First-principles data

## S_N substitutional at a three-Ga-backed N dangling-bond site near a SiO2/polar-face Al0.25Ga0.75N interface, 1.1 Å from the SiO2/N-face Al0.25Ga0.75N(000-1) interface (interface 2), on the Al0.25Ga0.75N side
HSE06 results
remark: one site in one model
net spin polarization N↑ − N↓ in charge state 0: 0.00 μ_B
shortest bond distance from the S atom, to a neighbouring Ga, charge state 0: 2.192 Å
Q(S) from IAO analysis, charge state 0: -0.15 e

## Mg atom on the Ga site of a Ga dangling bond backed by three N, near the interface of SiO2 on the polar faces of GaN, 0.7 Å from the SiO2/Ga-face GaN(0001) interface (interface 1), on the GaN side
HSE06 results
remark: one site in one model
net spin polarization N↑ − N↓ in charge state 0: 0.00 μ_B
shortest bond distance from the Mg atom, to a neighbouring N, charge state 0: 2.046 Å
Q(Mg) from IAO analysis, charge state 0: 1.66 e

## interstitial oxygen near the interface between HfSiO4 and Si(001), HfSiO4 on the lower Si(001) face, interface 2, 0.5 Å into the Si, bonded to 3 Si for q = +2, to 2 Si for q = -2
HSE06 results
remark: one site in one model; its depth differs with its charge
net spin polarization N↑ − N↓ in charge state +1: 1 μ_B
shortest bond distance from the O atom, to a neighbouring Si, charge state +1: 1.636 Å
Q(O) from IAO analysis, charge state +1: -0.88 e
Hirshfeld spin on the main spin-bearing atom, Si, q = +1: 0.41 μ_B

## interstitial H near the interface of HfO2 on In-terminated InP(001), 0.5 Å into the amorphous HfO2 from interface 2, the lower cation-terminated (001) face of InP against HfO2, bonded to 1 H at charge +1, bonded to 1 Hf + 1 In at charge -1
HSE06 results
remark: one site in one model; the defect moves or rebonds away from this site; a charge may be bound only by the small cell
net spin polarization N↑ − N↓ in charge state 0: 1 μ_B
shortest interatomic distance from the H atom to a bonded neighbor, H, charge state 0: 0.748 Å
Q(H) from IAO analysis, charge state 0: 0.03 e
Hirshfeld spin on the main spin-bearing atom, In, q = 0: 0.23 μ_B

## B on Si's site near the interface of SiO2 on Si3N4, 0.8 Å into the amorphous SiO2 from interface 2, at a site bonded to 1 N + 3 O
HSE06 results
remark: one site in one model
net spin polarization N↑ − N↓ in charge state +1: 0.00 μ_B
shortest bond distance from the B atom, to a neighbouring O, charge state +1: 1.354 Å
Q(B) from IAO analysis, charge state +1: 0.64 e

## an Al dangling bond (backed by three N) with Zn in place of the Al near the interface of Si3N4 on the polar faces of Al0.25Ga0.75N, 0.7 Å into the Al0.25Ga0.75N from interface 1, the metal face, (0001), of Al0.25Ga0.75N against Si3N4
HSE06 results
remark: one site in one model
net spin polarization N↑ − N↓ in charge state -2: 0.00 μ_B
shortest bond distance from the Zn atom, to a neighbouring N, charge state -2: 2.112 Å
Q(Zn) from IAO analysis, charge state -2: 1.10 e

## •N≡Ga3 dangling bond with an added F, near the interface of Si3N4 on polar-face GaN, 1.0 Å from the Si3N4/N-face GaN(000-1) interface (interface 2), on the GaN side
HSE06 results
remark: one site in one model; the passivant doesn't stay bonded at the defect; the defect moves or rebonds away from this site; its depth differs with its charge
net spin polarization N↑ − N↓ in charge state -2: 0.00 μ_B
shortest bond distance from the F atom, to a neighbouring Si, charge state -2: 1.662 Å
Q(F) from IAO analysis, charge state -2: -0.56 e

## interstitial hydrogen near the interface between HfO2 and Ge(001), 0.5 Å into the Ge from interface 2, the lower (001) face of Ge against HfO2, bonded to 1 O at charge +1, bonded to 1 O at charge -1
HSE06 results
remark: one site in one model
net spin polarization N↑ − N↓ in charge state 0: 1 μ_B
shortest bond distance from the H atom, to a neighbouring Ge, charge state 0: 1.639 Å
Q(H) from IAO analysis, charge state 0: -0.05 e
Hirshfeld spin on the main spin-bearing atom, Ge, q = 0: 0.24 μ_B

## system of one F atom and a single unsupported 1H-WSe2 sheet without defects, at the landing position
rev-vdW-DF2 on r2SCAN+rVV10 geometries results
net magnetic moment: 1 μ_B

## O vacancy with added 2 H near the interface of SiO2 on Si0.75Ge0.25(110) strained to Si, at a depth of 0.3 Å in amorphous SiO2 from interface 1
HSE06 results
remark: one site in one model
net spin polarization N↑ − N↓ in charge state 0: 0.00 μ_B

## single S atom on suspended monolayer h-BN with a tetravacancy formed by removing one N and its three nearest neighbours, its 6 edge atoms substituted by O, at the transition state for permeation
rev-vdW-DF2 on r2SCAN+rVV10 geometries results
remark: a lower path may be missing
net magnetic moment: 2 μ_B

## interstitial O near the interface of Al2O3 on cation-terminated In0.5Ga0.5As(001), 9.0 Å into the In0.5Ga0.5As from interface 2, the lower cation-terminated (001) face of In0.5Ga0.5As against Al2O3, bonded to 1 As + 1 Ga at charge 0, bonded to 2 Ga + 2 In at charge -2
HSE06 results
remark: one site in one model; its depth differs with its charge
net spin polarization N↑ − N↓ in charge state -2: 0.00 μ_B
shortest bond distance from the O atom, to a neighbouring Ga, charge state -2: 1.953 Å
Q(O) from IAO analysis, charge state -2: -0.83 e

## C on O's site with added H near the interface of amorphous Al2O3 on bixbyite In2O3(001), 2.5 Å into the bixbyite In2O3 from interface 1
HSE06 results
remark: one site in one model
net spin polarization N↑ − N↓ in charge state 0: 1 μ_B
Hirshfeld spin on the main spin-bearing atom, C, q = 0: 0.56 μ_B

## an O vacancy with added H near the interface of amorphous HfO2 on amorphous SiO2, 2.0 Å into the amorphous HfO2 from interface 1
HSE06 results
remark: one site in one model; the passivant doesn't stay bonded at the defect
net spin polarization N↑ − N↓ in charge state +2: 1 μ_B
shortest bond distance from the H atom, to a neighbouring O, charge state +2: 0.986 Å
Q(H) from IAO analysis, charge state +2: 0.30 e
Hirshfeld spin on the main spin-bearing atom, Hf, q = +2: 0.40 μ_B

## O-vacancy defect close to the Al2O3 (amorphous)/ZnO(11-20) heterointerface, z = 2.1 Å into a-Al2O3 (z = 0 at interface 1), bonding neighbors: 3 Al
HSE06 results
remark: one site in one model
net spin polarization N↑ − N↓ in charge state +2: 0.00 μ_B
shortest Al···Al separation across the vacancy, charge state +2: 3.46 Å

## Si-rich a-SiN:H (13% H) containing one added Rh atom, net charge +1, mean of per-cell minimum-energy sites
r2SCAN results
remark: the glass is a bond-switching model
total spin magnetic moment: 0.0 μ_B

## Zn on Se's site in free-standing monolayer 2H-WSe2
HSE06 results
remark: such sites, shapes and spins missed their lab check
net spin polarization N_↑ − N_↓ in the +1 charge state: 1 μ_B
d(Zn–W) to the nearest neighbour at q = +1: 2.65 Å
Bader charge of the Zn atom in charge state +1: 0.37 e
net spin polarization N_↑ − N_↓ in the 0 charge state: 2 μ_B
d(Zn–W) to the nearest neighbour at q = 0: 2.63 Å
Bader charge of the Zn atom in charge state 0: 0.31 e

## interstitial O defect in the near-interface region of a SiO2/4H-SiC(1-100) stack, in 4H-SiC at 1.8 Å from interface 2, charge-dependent bonding: 1 C + 1 Si (+2), 3 Si (-2)
HSE06 results
remark: one site in one model
net spin polarization N↑ − N↓ in charge state +2: 0.00 μ_B
shortest bond distance from the O atom, to a neighbouring C, charge state +2: 1.407 Å
Q(O) from IAO analysis, charge state +2: -0.60 e

## V_O + F near the interface of a-ZrO2 on a-Al2O3, at a depth of 0.1 Å in amorphous Al2O3 from interface 1
HSE06 results
remark: one site in one model; the defect moves or rebonds away from this site
net spin polarization N↑ − N↓ in charge state +1: 0.00 μ_B
shortest bond distance from the F atom, to a neighbouring Al, charge state +1: 1.892 Å
Q(F) from IAO analysis, charge state +1: -0.49 e

## V_O–NH complex near the GeO2/Ge(001) interface, at a depth of 0.4 Å in amorphous GeO2 from interface 1
HSE06 results
remark: one site in one model
net spin polarization N↑ − N↓ in charge state 0: 0.00 μ_B

## oxygen vacancy (V_O) in the vicinity of the SiO2/Si(111) interface, z = 1.9 Å into a-SiO2 (z = 0 at interface 1), bonding neighbors: 2 Si
HSE06 results
remark: one site in one model
net spin polarization N↑ − N↓ in charge state 0: 0.00 μ_B
shortest Si···Si separation across the vacancy, charge state 0: 2.36 Å

## system of one B atom and a single unsupported 1H-WS2 sheet without defects, at the landing position
HSE06-D3(BJ) on r2SCAN+rVV10 geometries results
remark: bonds of the sheet break open
net magnetic moment: 1 μ_B
calculated Γ–Γ electronic gap with 81 membrane atoms per supercell: 1.48 eV

## Se vacancy with added 2 F near the interface of amorphous Al2O3 on monolayer WSe2, 1.6 Å inside the WSe2 monolayer, measured from interface 1
HSE06+D3(BJ) results
remark: one site in one model
net spin polarization N↑ − N↓ in charge state -1: 1 μ_B
Hirshfeld spin on the main spin-bearing atom, W, q = -1: 0.78 μ_B

## one CO molecule on free-standing graphene with a six-atom hole (one ring), dissociated and chemisorbed
r2SCAN+rVV10 results
remark: one such state, which may not be the lowest; the spin state depends on the k-mesh
net magnetic moment: 2 μ_B
largest antiparallel atomic moment, magnitude in the PAW sphere: 0.53 μ_B
largest per-atom magnetic moment, absolute size within its PAW sphere: 0.79 μ_B

## O vacancy with added F near the Al2O3/Ge(001) interface, 0.4 Å deep in a-Al2O3 from interface 1 (top (001) surface of Ge)
HSE06 results
remark: one site in one model; its depth differs with its charge
net spin polarization N↑ − N↓ in charge state -1: 0.00 μ_B
shortest bond distance from the F atom, to a neighbouring Al, charge state -1: 1.730 Å
Q(F) from IAO analysis, charge state -1: -0.57 e

## missing O atom near the interface of amorphous La2O3 with amorphous HfO2, z = 5.4 Å into a-HfO2 (z = 0 at interface 1), bonding neighbors: 3 Hf
HSE06 results
remark: one site in one model
net spin polarization N↑ − N↓ in charge state +1: 1 μ_B
shortest Hf···Hf separation across the vacancy, charge state +1: 3.39 Å
Hirshfeld spin on the main spin-bearing atom, Hf, q = +1: 0.33 μ_B

## pair of N-on-S defects facing each other across a suspended 2H-MoS2 monolayer
HSE06 results
remark: such sites, shapes and spins missed their lab check
net spin polarization N_↑ − N_↓ in the +1 charge state: 1 μ_B

## V_O + N near the interface of a-SiO2 on a-InGaZnO4, at a depth of 3.1 Å in amorphous InGaZnO4 from interface 2
HSE06 results
remark: one site in one model; the defect moves or rebonds away from this site; its depth differs with its charge
net spin polarization N↑ − N↓ in charge state +4: 1 μ_B
shortest bond distance from the N atom, to a neighbouring O, charge state +4: 1.312 Å
Q(N) from IAO analysis, charge state +4: 0.13 e
Hirshfeld spin on the main spin-bearing atom, N, q = +4: 0.56 μ_B

## one S atom on free-standing monolayer 1H-WSe2 with a double Se vacancy spanning both faces at minimum separation, at the transition state for permeation
RPBE-D3(0) on r2SCAN+rVV10 geometries results
remark: bonds of the sheet break open
net magnetic moment: 2 μ_B

## V_N + F near the Al2SiO5/GaN(0001) interface, 0.8 Å from the Al2SiO5/N-face GaN(000-1) interface (interface 2), on the GaN side
HSE06 results
remark: one site in one model
net spin polarization N↑ − N↓ in charge state +2: 0.00 μ_B
shortest bond distance from the F atom, to a neighbouring Ga, charge state +2: 2.028 Å
Q(F) from IAO analysis, charge state +2: -0.43 e

## O vacancy near the interface of amorphous Al2O3 on monolayer MoS2, z = 5.2 Å into a-Al2O3 (z = 0 at interface 1), bonding neighbors: 3 Al
HSE06+D3(BJ) results
remark: one site in one model
net spin polarization N↑ − N↓ in charge state +2: 0.00 μ_B
shortest Al···Al separation across the vacancy, charge state +2: 2.74 Å

## zinc on the hafnium site near the interface of a-HfO2 on a-InGaZn4O7, z = 5.9 Å into a-HfO2 (z = 0 at interface 1), bonding neighbors: 6 O
HSE06 results
remark: one site in one model
net spin polarization N↑ − N↓ in charge state 0: 0.00 μ_B
shortest bond distance from the Zn atom, to a neighbouring O, charge state 0: 1.925 Å
Q(Zn) from IAO analysis, charge state 0: 1.54 e